First-principles data

compound & case & functional & remark & result \\
\hline
electron-induced loss of a singly charged bromine cation from gas-phase WO₂Br₂ leaving neutral WO₂Br and 2 free electrons & - & CCSD(T)//ωB97X-D3(BJ) & not checked against measurements; some of this molecule's thresholds have a large triples correction & thermochemical threshold at 0 K 15.60 eV \\
N on O's site in amorphous In-Ga-Zn oxide (In:Ga:Zn = 4:1:1) & at an O site originally bonded to In at 2.11 Å, In at 2.11 Å, In at 2.11 Å & r2SCAN & a learned potential made the glass; not checked against measurements, and a related check on crystals missed; a single hole may be bound too weakly; one site in one model; may include the glass's own relaxation & effective correlation energy U 0.70 eV \\
bare Ru(0001) surface & reaction OctSH → C8H17S* + H* (by C-H scission; OctSH = 1-octanethiol), simulation cell cross-section 1.57 nm² & r²SCAN+rVV10 & this method missed its lab check on barriers & transition-state energy relative to the separated reactants -1.96 eV \\
dissociative electron attachment to gas-phase SeOCl yielding SeO⁻ + Cl & - & PBE0-D3(BJ)//ωB97X-D3(BJ) & not checked against measurements & thermochemical threshold at 0 K 0.98 eV \\